SiC in P3m1 by r2SCAN => computed energy gap 2.12 eV; vs observed: SiC (4H, P63mc): band gap = 3.28 eV
GeSi2N4 in No. 6 by PBE+D3 => computed energy gap 3.79 eV
InGaAl2O6 in R3, -0.8% biaxial strain in the (0001) plane by HSE06@PBE => computed energy gap 4.59 eV
zinc-blende GaP in F-43m by PBEsol => computed energy gap 1.49 eV; vs observed: band gap = 2.26 eV (zinc blende, indirect)
S in P3221 by GW (G₀W₀@LDA) => computed energy gap 4.37 eV; vs observed: S (native sulfur, Fddd): band gap = 2.6 eV (approximate)
Ni5Ga3 in Cmmm, +1% uniaxial strain along [100] by revPBE => computed energy gap 0.00 eV
Pb2NbSnO6 in No. 25 by vdW-DF-cx => computed energy gap 0.00 eV
ordered W0.5Mo0.5O3 in No. 51, +3.6% shear strain between [100] and [001] by PBE => computed energy gap 0.19 eV
CaAl2ZrO6 in P4/mmm by HSE06@PBE => computed energy gap 3.68 eV
monoclinic ZrO2 in P21/c, +1% uniaxial strain along [001] by HSE06@PBE => computed energy gap 5.59 eV; vs observed: unstrained ZrO2 (monoclinic, P21/c): band gap = 5.83 eV (direct)
SrZrO3 in No. 62, -3% uniaxial strain along [010] by PBE0@PBE => computed energy gap 6.40 eV
Ruddlesden-Popper Ba2SnO4 in No. 139 by HSE06@PBE => computed energy gap 4.07 eV